Q: What does transition-state theory on r²SCAN+rVV10 give for the reaction MoO2(acac)2 → MoO(acac)2* + O* (MoO2(acac)2 = bis(acetylacetonato)dioxomolybdenum) on clean Cu(111) surface (1.48 nm² supercell, gas pressure 10 Pa) (remark: this method missed its lab check on sticking probabilities; the path was followed in a higher electronic state; with estimated vibrations)?
A: The log10 of the prefactor of the reaction from the adsorbed state in s⁻¹ (250 °C) is 11.5 and the log10 of the rate constant of the reaction from the adsorbed state in s⁻¹ (250 °C) is -2.0.

Task: estimate the transition-state theory on r²SCAN+rVV10 result for bis(ethylcyclopentadienyl)ruthenium adsorbed on a full inhibitor layer of butanethiol (bound by BuSH → C4H9S* + ½ H2; 5.3 per nm²), less one molecule per cell, on W(110), with half a layer of O in threefold hollows (2×1) (1.70 nm² cell, gas at 10 Pa) (remark: not checked against measurements; the reference layer relaxed to a lower form; with estimated vibrations).
Answer: log10 of the equilibrium fractional coverage by the intact molecule, ignoring reactions (250 °C) -7.7

Task: estimate the rev-vdW-DF2//r²SCAN+rVV10 result for the reaction O-[C6H11]* + MoO2Cl2 → O-MoOCl2(O[C6H11])* at a full inhibitor layer of 3-hexyne (bound by hexyne + H* → C6H11*; 2.5 per nm²), less one molecule per cell, on amorphous HfO2 with 6.7 OH per nm² (1.19 nm² cell) (remark: not checked against measurements; from a constrained structure, not a true saddle; one patch of a glass that a learned potential made).
Answer: transition-state energy (relative to the separated reactants) 0.68 eV and activation barrier (from the adsorbed state) 1.44 eV

Q: What does transition-state theory on HSE06-D3(BJ)//r²SCAN+rVV10 give for the reaction [C4H9S]* + MoO2Cl2 → Cl* + [C4H9S]MoO2Cl at a full inhibitor layer of butanethiol (bound by BuSH + NH2* → C4H9S* + NH3; 3.4 per nm²) on Si(100)-(2×1) with one Si–NH2 and one Si–H per dimer and all Si–NH2 sites along the same edge of the row (1.18 nm² supercell, gas pressure 10 Pa) (remark: not checked against measurements; an unconfirmed saddle; with estimated vibrations)?
A: The log10 of the net rate per site in s⁻¹, ignoring competing reactions (250 °C) is -9.4, the log10 of the net rate per site in s⁻¹, ignoring competing reactions (400 °C) is -7.8 and the log10 of the net rate per site in s⁻¹, ignoring competing reactions (550 °C) is -6.8.

Task: estimate the transition-state theory on r²SCAN+rVV10 result for the reaction Ru(EtCp)* + H2 → RuH(EtCp)* + H* (with that H on an atom that held the fragment) on hydroxylated monoclinic ZrO2(-111), with 4.5 bridging OH per nm², carrying the product of O-H* + Ru(EtCp)(dmpd) → O-Ru(EtCp)* + Hdmpd (1.33 nm² supercell, gas pressure 10 Pa) (remark: not checked against measurements; a barrierless path may exist; the reference surface relaxed to a lower form; the surface rearranged as it relaxed; with estimated vibrations).
Answer: log10 of the reverse rate constant in s⁻¹ (250 °C) 3.9

Task: estimate the transition-state theory on rev-vdW-DF2//r²SCAN+rVV10 result for tetrakis(dimethylamido)hafnium adsorbed on a full inhibitor layer of phenol (bound by phenol → C6H5O* + ½ H2; 2.5 per nm²), less one molecule per cell, on clean Ru(0001) surface (in-plane cell area 1.57 nm²) (remark: not checked against measurements; with estimated vibrations).
Answer: Arrhenius activation energy of molecular desorption (250 °C) 0.79 eV, log10 of the rate constant of molecular desorption in s⁻¹ (150 °C) 9.6, log10 of the rate constant of molecular desorption in s⁻¹ (250 °C) 11.4 and log10 of the rate constant of molecular desorption in s⁻¹ (350 °C) 12.7

Task: estimate the RPBE//r²SCAN+rVV10 result for the reaction C2H3O2* + H2O → AcOH + OH* at a full inhibitor layer of acetic acid (bound by AcOH → C2H3O2* + ½ H2; 7.2 per nm²) on clean Pt(111) surface (in-plane cell area 1.67 nm²) (remark: r2SCAN+rVV10 missed its lab check on layers' densities and losses; a higher saddle may lie on the way; includes a rearrangement of the surface).
Answer: activation barrier (from the adsorbed state) 0.49 eV

Q: What does transition-state theory on optB88-vdW//r²SCAN+rVV10 give for the reaction [C4H9S]* + MoO2Br2 → Br* + [C4H9S]MoO2Br* at a full inhibitor layer of butanethiol (bound by BuSH → C4H9S* + ½ H2; 5.9 per nm²) on clean Mo(110) surface (1.54 nm² supercell, gas pressure 10 Pa) (remark: not checked against measurements; from a constrained structure, not a true saddle; the adsorbed precursor is ionized, so this holds only at about one per cell; the top may be a constrained point on the way into the layer; with estimated vibrations)?
A: The log10 of the rate constant of the reaction from the adsorbed state in s⁻¹ (400 °C) is -3.7.

Q: What does optB88-vdW//r²SCAN+rVV10 give for the reaction C2H3O2* + H2 → AcOH + H* at a full inhibitor layer of acetic acid (bound by AcOH + OH* → C2H3O2* + H2O; 4.1 per nm²) on amorphous MoO3 with 4.1 OH per nm² (a model of molybdenum's native oxide) (1.46 nm² cell) (remark: r2SCAN+rVV10 missed its lab check on layers' densities and losses; from a constrained structure, not a true saddle; one patch of a glass that a learned potential made; the reference surface relaxed to a lower form)?
A: The activation barrier (from the adsorbed state) is 1.37 eV and the transition-state energy (relative to the separated reactants) is 1.28 eV.

Q: What does transition-state theory on rev-vdW-DF2//r²SCAN+rVV10 give for tetrakis(dimethylamido)hafnium adsorbed on a full inhibitor layer of butanethiol (bound by BuSH → C4H9S* + ½ H2; 7.0 per nm²) on bare Rh(111) (0.99 nm² cell, gas at 10 Pa) (remark: not checked against measurements; its electronic state is in doubt; r2SCAN+rVV10's magnetism here may be an artefact; with estimated vibrations)?
A: The log10 of the equilibrium fractional coverage by the intact molecule, ignoring reactions (250 °C) is -12.0.

Task: estimate the optB88-vdW//r²SCAN+rVV10 result for the reaction Ru(chd)(CO)2* + H2 → Ru(chd)(CO)(H2)* + CO on amorphous Ta2O5 with an OH density of 4.7 nm⁻², functionalized through Ru(chd)(CO)3 → Ru(chd)(CO)2* + CO, chd = cyclohexadiene (in-plane cell area 1.27 nm²) (remark: not checked against measurements; one patch of a glass that a learned potential made; the precursor's own reaction is doubtful; the slab has a lower form).
Answer: reaction energy (from the separated reactants to the adsorbed products) 1.10 eV, reaction energy (from the separated reactants to the separated products) 1.52 eV and desorption energy of the gaseous product 0.42 eV

Q: What does transition-state theory on r²SCAN+rVV10 give for the reaction [C8H17S]* + MoO2Cl2 → Cl* + [C8H17S]MoO2Cl at a full inhibitor layer of 1-octanethiol (bound by OctSH → C8H17S* + ½ H2; 5.6 per nm²) on TiN(100) (clean surface) (1.78 nm² supercell, gas pressure 10 Pa) (remark: not checked against measurements; from a constrained structure, not a true saddle; its electronic state is in doubt; the top is only an upper limit; the top may be a constrained point on the way into the layer; with estimated vibrations)?
A: The log10 of the prefactor of the reaction from the adsorbed state in s⁻¹ (400 °C) is 12.2.

Task: estimate the transition-state theory on rev-vdW-DF2//r²SCAN+rVV10 result for tetraisopropoxohafnium adsorbed on bare Co(0001) (1.47 nm² cell, gas at 10 Pa) (remark: this method missed its lab check on desorption).
Answer: log10 of the equilibrium fractional coverage by the intact molecule, ignoring reactions (250 °C) -0.1

Q: What does transition-state theory on HSE06-D3(BJ)//r²SCAN+rVV10 give for the reaction Ru(chd)(CO)2* + H2 → RuH(CO)2(chd·H)* (and then RuC8H10O2 leaves to the gas) on amorphous Al2O3 with an OH density of 7.2 nm⁻², functionalized through Ru(chd)(CO)3 → Ru(chd)(CO)2* + CO, chd = cyclohexadiene (1.11 nm² supercell, gas pressure 10 Pa) (remark: not checked against measurements; one patch of a glass that a learned potential made; the saddle covers only part of the step; the saddle may be that of another motion; the slab has a lower form; with estimated vibrations)?
A: The log10 of the rate constant of the reaction from the adsorbed state in s⁻¹ (250 °C) is 4.8.

Q: What does transition-state theory on optB88-vdW//r²SCAN+rVV10 give for the reaction C4H10O3P* + H2O → BuPO3H2 + OH* at a full inhibitor layer of butylphosphonic acid (bound by BuPO3H2 + OH* → PC4H10O3* + H2O; 1.4 per nm²) on amorphous WO3 with an OH density of 4.1 nm⁻², as a model of native W oxide (1.46 nm² supercell, gas pressure 10 Pa) (remark: r2SCAN+rVV10 missed its lab check on layers' densities and losses; one patch of a glass that a learned potential made; with estimated vibrations)?
A: The Arrhenius activation energy of desorption of the gaseous product (250 °C) is 1.35 eV and the log10 of the rate constant of desorption of the gaseous product in s⁻¹ (250 °C) is 6.4.

Q: What does r²SCAN+rVV10 give for the reaction [C2H3O2]* + CoCp(CO)2 → [C2H3O2]Co(C5H5)(CO)* + CO (CoCp(CO)2 = dicarbonyl(cyclopentadienyl)cobalt) at a full inhibitor layer of acetic acid (bound by AcOH + OH* → C2H3O2* + H2O; 3.4 per nm²), less one molecule per cell, on amorphous SiO2 with 4.1 OH/nm² (in-plane cell area 1.45 nm²) (remark: an unconfirmed saddle; one patch of a glass that a learned potential made; the slab has a lower form)?
A: The Bader charge of the reacting O atom at the transition state is -1.22 e, the Bader charge of the reacting Co atom at the transition state is 0.82 e and the Bader charge of the reacting C atom at the transition state is 1.02 e.

Task: estimate the HSE06-D3(BJ)//r²SCAN+rVV10 result for the reaction HfCl4 → HfCl3* + Cl* at a full inhibitor layer of butanethiol (bound by BuSH + OH* → C4H9S* + H2O; 5.5 per nm²) on wurtzite-phase ZnO(0001) hydroxylated to a coverage of 5.6 bridge-bonded OH per nm² (in-plane cell area 1.44 nm²) (remark: not checked against measurements; in the adsorbed product the ligand only bridges to the surface; other bonds change too; the polar slab has an unscreened field).
Answer: reaction energy (from the separated reactants to the adsorbed products) 1.40 eV

Task: estimate the ωB97M-V//r²SCAN+rVV10 result for the reaction N-H* + Ru(acac)2(CO)2 → N-Ru(acac)(CO)2* + Hacac (Ru(acac)2(CO)2 = bis(acetylacetonato)dicarbonylruthenium) on amorphous Si3N4 with 4.3 NH2 and 4.3 NH per nm² (2.33 nm² cell) (remark: r2SCAN+rVV10 missed its lab check on barriers; its edge-sharing tetrahedra may be unusually reactive; one patch of a glass that a learned potential made; the saddle may be that of another motion; the slab has a lower form).
Answer: activation barrier (from the adsorbed state) 1.43 eV and transition-state energy (relative to the separated reactants) 0.25 eV

Q: What does r²SCAN+rVV10 give for the reaction Ge-H* + SiCl4 → Ge-Cl* + SiHCl3 on Si0.5Ge0.5(100)-(2×1):H (1 H per dimer atom) (in-plane cell area 1.22 nm²) (remark: this method missed its lab check on barriers; one random arrangement of the alloy)?
A: The activation barrier (from the adsorbed state) is 1.55 eV and the transition-state energy (relative to the separated reactants) is 1.23 eV.